Computed values

Within DFT-r2SCAN, LiEu₂(CN₂)Br₃ (Fd3̄m) is found to have an other spins edge below the valence band top of 3.45 eV and an other spins edge above the conduction band bottom of 0.42 eV.
magnesium manganese oxide (Mg₄Mn₉O₁₃) (R3m) was studied in r2SCAN+U, where its energy above hull equals 14 meV/atom and its density equals 4.88 g/cm³.
Pd8SiSb2 (C2/m) was studied in DFT-r2SCAN, where its volume equals 16.1 Å³ per atom.
Within DFT-r2SCAN, Ba3CaRe2O9 (P-3m1) is found to have a states at Fermi level with spin-orbit coupling of 0.15 per eV per atom.